Computed values

When Pd₄Pt in R3̄m is calculated with r²SCAN, the average Bader volume per Pd atom is 14.8 Å³ and the average Bader volume per Pt atom is 16.1 Å³.
When Ba₆PtAs₂N in P2₁/c is calculated with r2SCAN+rVV10, the average Bader volume per Ba atom is 31.0 Å³, the average Bader volume per Pt atom is 41.0 Å³, the average Bader volume per As atom is 47.1 Å³ and the average Bader volume per N atom is 20.7 Å³.
When Sc₂IrSi in Amm2 is calculated with r²SCAN, the average Bader volume per Sc atom is 11.3 Å³, the average Bader volume per Ir atom is 29.6 Å³ and the average Bader volume per Si atom is 22.0 Å³.
We ran r2SCAN+rVV10 on C₁₀H₁₆Cl₄N₆Pd in P1̄ and found that its average Bader volume per Pd atom is 21.2 Å³, its average Bader volume per C atom is 9.3 Å³, its average Bader volume per N atom is 15.0 Å³, its average Bader volume per H atom is 4.2 Å³ and its average Bader volume per Cl atom is 29.8 Å³.
When HfAs2O7 in P21/c is calculated with r²SCAN, the average Bader volume per Hf atom is 9.9 Å³, the average Bader volume per As atom is 7.7 Å³ and the average Bader volume per O atom is 17.4 Å³.
When Fr2Pb3I8 in C2/m is calculated with r2SCAN+rVV10, the average Bader volume per Fr atom is 45.6 Å³, the average Bader volume per Pb atom is 27.1 Å³ and the average Bader volume per I atom is 54.9 Å³.
We ran r²SCAN on Ti₂CAs in P6₃/mmc and found that its average Bader volume per Ti atom is 9.0 Å³, its average Bader volume per C atom is 13.8 Å³ and its average Bader volume per As atom is 21.2 Å³.
When CH₅S in Cc is calculated with r2SCAN+rVV10, the average Bader volume per C atom is 12.4 Å³, the average Bader volume per H atom is 7.5 Å³ and the average Bader volume per S atom is 26.7 Å³.